| formula | system | theory | remark | fraction of the surface covered by the molecules' van der Waals spheres | diameter of the widest opening [Å] | mean height of the molecules' top atoms above the surface [Å] |
|---|---|---|---|---|---|---|
| amorphous SiO<sub>2</sub> film surface with an areal OH density of 4.1/nm² | inhibitor layer of butyl(dimethylamino)dimethylsilane (bound by SiMe2(nBu)(NMe2) + H* → SiC6H15* + C2H7N), 1.45 nm² periodic slab, molecular surface concentration 0.7 nm⁻² | r2SCAN+rVV10 | one patch of a glass that a learned potential made; the slab has a lower form | 0.31 | 8.2 | 3.3 |